Simulation summary

r2SCAN with semicore states run on amorphous InGaZnO4 (cooled at 270 K/ps), O atom (bonded to 1 In, 1 Ga and 1 Zn at 1.80 to 2.07 Å), defect-free, quenched sample 7 (remark: such values missed their lab check; a learned potential made the glass) finished: quadrupole coupling C_Q of ¹⁷O = 4.93 MHz